DFT results

Task: estimate the r2SCAN+rVV10 result for the (120) Cu<sub>2</sub>ZnSnTe<sub>2</sub>Se<sub>2</sub> surface [C2, No. 5].
Answer: surface energy 0.5 J m⁻²

Q: What does DFT-r2SCAN give for the (130) Ba<sub>5</sub>Nb<sub>2</sub>O<sub>10</sub> surface [Cmc2<sub>1</sub>, No. 36]?
A: The surface energy is 0.7 J m⁻².